DFT results

Compound  Space group  System  Theory  Remark  Result  measured
LaCu2Ag3  P6/mmm  -  DFT-HSE06  -  E_form -0.1 eV per atom  -
PtCo₃  Pm3̄m  -  DFT (LDA)  -  volume per atom 11 Å^3/atom  -
CrB-type molybdenum monoboride  -  +0.5% biaxial strain in the (010) plane  DFT-PBEsol  -  calculated bandgap 0.0 eV  unstrained MoB (β, Cmcm): band gap 0 eV (metallic, no gap)
V₃IrGeSi₃  R3  on the lattice of Co3IrGeSi3  PET-OMat-S (machine-learned potential)  without LO-TO splitting  highest phonon wavenumber at q = 0 (without LO–TO splitting) 515 1/cm  -